{"formula": "Hf2MoSi6", "sg": "C222", "xc": "DFT-r2SCAN", "formation energy [eV atom⁻¹]": -0.44}
{"formula": "Sc-Ru-Cu compound Sc3RuCu2", "sg": "P4/mmm", "xc": "DFT-HSE06", "remark": "doubtful: it includes the strain energy of another functional's geometry", "formation energy [eV atom⁻¹]": -0.48}
{"formula": "Ba2NbO4 (barium niobium oxide)", "sg": "I4/mmm", "xc": "DFT-PBEsol", "formation energy [eV atom⁻¹]": -2.87}
{"formula": "Mg6Cu2Pd", "sg": "P-3m1", "xc": "rMS-RPBEl", "formation energy [eV atom⁻¹]": -0.17}
{"formula": "lithium metavanadate (LiVO3)", "sg": "Cm", "xc": "DFT-PBEsol", "formation energy [eV atom⁻¹]": -2.37}
{"formula": "Ti4MoRu3", "sg": "P4/mmm", "xc": "BEEF-vdW", "formation energy [eV atom⁻¹]": -0.58}
{"formula": "Ca3GeO", "sg": "Imma", "xc": "DFT (LDA)", "formation energy [eV atom⁻¹]": -1.81}
{"formula": "RbAgC2 (rubidium silver carbide)", "sg": "P4/mmm", "xc": "SevenNet-l3i5 (machine-learned potential)", "formation energy [eV atom⁻¹]": 0.29}
{"formula": "Ir2InPb", "sg": "P4/mmm", "xc": "AM05", "formation energy [eV atom⁻¹]": 0.27}
{"formula": "LiCaAs (lithium calcium arsenide)", "sg": "P4/nmm", "xc": "DFT-r2SCAN", "formation energy [eV atom⁻¹]": -0.87}
{"formula": "Sc-Ni-Sn compound ScNiSn", "sg": "F-43m", "xc": "DFT-r2SCAN", "formation energy [eV atom⁻¹]": -0.66}
{"formula": "Mg2CdZnTe4", "sg": "R3m", "xc": "PBEsol+D3(BJ)", "formation energy [eV atom⁻¹]": -0.51}
{"formula": "ZnLaAg2", "sg": "R-3m", "xc": "DFT-HSE06", "formation energy [eV atom⁻¹]": -0.25}
{"formula": "MgHg2Zn3S6 (magnesium mercury zinc sulfide)", "sg": "P3m1", "xc": "DFT-PBEsol", "formation energy [eV atom⁻¹]": -0.68}
{"formula": "YGa4AlP6", "sg": "P3m1", "xc": "DFT-PBEsol", "formation energy [eV atom⁻¹]": -0.48}
{"formula": "AlWO4 (aluminum tungsten oxide)", "sg": "Cmmm", "xc": "mBEEF", "remark": "doubtful: it includes the strain energy of another functional's geometry", "formation energy [eV atom⁻¹]": -2.61}
{"formula": "Rb2MgC2O6", "sg": "R-3m", "xc": "DFT-PBEsol", "formation energy [eV atom⁻¹]": -1.96}
{"formula": "K2Li2ThS4 (potassium lithium thorium sulfide)", "sg": "C2/m", "xc": "r2SCAN+D4+SOC", "formation energy [eV atom⁻¹]": -1.86}
{"formula": "Ag-Pd-Au-Sn compound Ag2Pd2AuSn", "sg": "P1", "xc": "DFT-r2SCAN", "formation energy [eV atom⁻¹]": -0.21}
{"formula": "Sc3As2Bi", "sg": "P-3m1", "xc": "DFT-r2SCAN", "formation energy [eV atom⁻¹]": -1.35}
{"formula": "ZrV2GaN (zirconium vanadium gallium nitride)", "sg": "Cmcm", "xc": "r2SCAN+D3(BJ)-ATM", "formation energy [eV atom⁻¹]": -0.84}
{"formula": "Au-Cu-In-Sn compound AuCu4InSn2", "sg": "Pmm2", "xc": "r2SCAN+SOC", "remark": "doubtful: it includes the strain energy of another functional's geometry", "formation energy [eV atom⁻¹]": 0.06}
{"formula": "Ba2PbS3", "sg": "P-3m1", "xc": "r2SCAN+D3(BJ)", "formation energy [eV atom⁻¹]": -1.90}
{"formula": "Zr2InN", "sg": "R-3m", "xc": "DFT-r2SCAN", "formation energy [eV atom⁻¹]": -1.19}